Co5Ni3 (Cmmm) (+0.75% uniaxial strain along [100]) was studied in r²SCAN, where its lattice constant a equals 6.981 Å, its lattice constant b equals 7.087 Å, its lattice constant c equals 3.442 Å, its density equals 9.180 g/cm³, its mean distance to the nearest neighbour equals 2.445 Å and its shortest distance from Ni to its first shell of neighbours equals 2.431 Å.

Within r²SCAN, Ti2Ru4Ni2Al3Si (I4mm) (biaxially strained by -2% in the (001) plane) is found to have a lattice constant a of 4.184 Å, a lattice constant c of 17.51 Å, a density of 7.869 g/cm³, a mean distance to the nearest neighbour of 2.515 Å, a shortest distance from Al to its first shell of neighbours of 2.500 Å and a longest distance from Al to its first shell of neighbours of 3.043 Å.